{"formula": "4H-silicon carbide", "case": "complex of Ti incorporated on the Si sublattice and a C-on-Si antisite, 4H polytype, charge 0, on the Si site with 4 C at 1.88 to 1.89 Å, atom: C with 4 C at 1.63 to 1.69 Å, part of the defect", "xc": "HSE06 ΔSCF on r2SCAN geometries", "remark": "such values missed their lab check", "ΔE_B(C 1s) relative to the perfect-crystal C site average [eV]": 3.44}
{"formula": "Zr(NEtMe)4 adsorbed on bare hexagonal La2O3(0001)", "case": "molecularly adsorbed at 0.83 per nm²", "xc": "rev-vdW-DF2//r2SCAN+rVV10", "remark": "not checked against measurements", "E_ads (negative for stable adsorption) [eV]": -2.18}
{"formula": "the gas-phase dissociation Ru(CO)2(tBu-dad)⁻ → Ru(CO)2 + tBu-dad⁻", "case": "tBu-dad: 1,4-di-tert-butyl-1,4-diazabutadiene", "xc": "ωB97M-V//ωB97X-D3(BJ)", "remark": "not checked against measurements", "D(0 K) [eV]": 4.25}
{"formula": "dimerized (100) surface of Si₀.₅Ge₀.₅ with (2×1) periodicity and one chlorine atom adsorbed on each dimer atom", "case": "surface Si atom (bonded to 2 Si and Ge, and to F of the adsorbate; 3.3 Å below the adsorbate-free surface's top heavy atom) beside reacted ClF3 (split into Cl (on Si) and 3 × F (on Si)), at a coverage of 0.82/nm²", "xc": "r2SCAN ΔSCF on r2SCAN+rVV10 geometries", "remark": "one random arrangement of the alloy; other products may be lower", "binding energy E_b of the silicon 2p3/2 level with respect to the vacuum level of the surface without adsorbates (calibrated to one measured line) [eV]": 106.31, "XPS chemical shift of Si 2p3/2 from the substrate component [eV]": 1.00, "initial-state contribution to the substrate-referenced silicon 2p3/2 binding-energy shift [eV]": 0.62, "screening component of the substrate-referenced silicon 2p3/2 binding-energy shift [eV]": 0.38}
{"formula": "bilayer of a-HfO₂ on top of a-InGa₃Zn₂O₈", "case": "O vacancy with added 2 F (charge 0; 1.4 Å into the amorphous HfO2 from the interface; nearest its centre are F at 0.8 Å, F at 1.6 Å and Hf at 1.9 Å) in a stack", "xc": "PBEsol on HSE06 geometries", "remark": "atoms' shifts narrowly missed their lab check; one small model of the interface; includes a wider rearrangement of the stack", "change in initial-state Hf 4f binding energy caused by the defect at one atom 1.9 Å from its centre [eV]": 0.13, "change in initial-state Hf 4f binding energy caused by the defect at one atom 2.0 Å from its centre [eV]": 0.25, "change in initial-state Zn 2p binding energy caused by the defect at one atom 2.1 Å from its centre [eV]": -0.27, "change in initial-state O 1s binding energy caused by the defect at one atom 2.3 Å from its centre [eV]": -0.08, "change in initial-state O 1s binding energy caused by the defect at one atom 2.5 Å from its centre [eV]": -0.04, "change in initial-state O 1s binding energy caused by the defect at one atom 2.8 Å from its centre [eV]": 0.10}
{"formula": "Si(001)(2×1)-H", "case": "band of the bend of SiH bonded to two Si and Sn (the higher in wavenumber of 2 such; one mode per cell) at the reacting site after the step H* + H* → H2(g) (at neighbouring atoms of two dimers in one row (Si-H and Sn-H)), 2.4 nm² per periodic cell", "xc": "rev-vdW-DF2", "remark": "the product may have lower forms", "harmonic frequency ω [cm^-1]": 600}
{"formula": "AlN(10-10), with one NH2 on each top Al and one H on each top N", "case": "O atom (in C5H7O2, which has no bond to the surface; bonded to C; accepting 3 H bonds from N; one of 2 alike) of reacted acetylacetone (enol) (split into C5H7O2 (with no bond to the surface) and H (on N)), coverage 1.08 per nm²", "xc": "r2SCAN on r2SCAN+rVV10 geometries", "remark": "other products may be lower", "net Bader charge of the oxygen atom in the ground state [e]": -1.24, "Bader charge of O with the core hole (hole charge included) [e]": -0.74, "extra electrons in the adsorbate's Bader volumes with the core hole relative to the ground state (overestimate of charge transfer)": 0.11, "highest minus lowest initial-state O 1s core-level shift (CLS) among like atoms [eV]": 0.06}
{"formula": "cubic yttrium oxide", "case": "complex of Ge incorporated on the Y sublattice and Ca incorporated on the Y sublattice, net charge 0, at the Y lattice position having 6 O atoms 2.25 to 2.33 Å away", "xc": "r²SCAN", "Bader charge of one O atom 3.6 Å from the defect center [e]": -1.43, "Bader charge of one O atom 3.7 Å from the defect center [e]": -1.39, "Bader charge of one O atom 4.0 Å from the defect center [e]": -1.47, "Bader charge of one Y atom 4.0 Å from the defect center [e]": 2.20, "Bader charge of one O atom 4.3 Å from the defect center [e]": -1.46, "Bader charge of one Y atom 4.7 Å from the defect center [e]": 2.20}
{"formula": "an N vacancy near the interface of SiO2 on the polar faces of GaN", "case": "1.3 Å into the GaN from interface 1, the Ga face, (0001), of GaN against SiO2, at a site bonded to 4 Ga, Fermi level at the VBM of GaN, against N2 molecules", "xc": "HISS", "remark": "one site in one model; the defect moves or rebonds away from this site; includes a wider rearrangement of the stack; a lower state of another sort isn't counted; not converged with the cell's size; not checked against measurements", "formation energy, charge state +3 [eV]": -4.47}
{"formula": "Nb adatom on Rh(110)", "xc": "PBEsol", "remark": "the adatom is metastable, as it's lower once it enters or rearranges the surface", "energy change on exchange with a top-layer atom [eV]": -0.559}
{"formula": "pristine (110) surface of rutile TiO₂", "case": "ordered monolayer of the thiol C6H6S (R-SH → RS* + H*, R = phenyl, H* on a surface anion), molecular coverage 5.23 nm⁻², 2 per periodic cell", "xc": "rev-vdW-DF2", "remark": "this kind of calculation missed its lab check; sensitive to the slab's thickness; such changes were mostly too negative; not every molecule is bonded to the surface; protons moved, so the layer isn't quite the equation's product", "vacuum level shift ΔE_vac on coating, excluding band bending [eV]": -0.62}
{"formula": "W at the Rh(111)/TaN(0001) coincidence interface with N-terminated WC-type TaN", "case": "area per solute 1.00 nm², supercell with 16:13 surface cells, rotation angle 13.9°, in-plane strains in TaN of 1.5% and 1.5%", "xc": "RPBE", "remark": "the same calculation in r2SCAN missed its lab check; an idealized interface, with no sites tried inside the TaN; the fracture surfaces are metastable", "change in ideal work of separation per segregant atom, Rice-Wang thermodynamic model, segregant on the TaN fracture surface (negative if embrittling) [eV]": 1.27}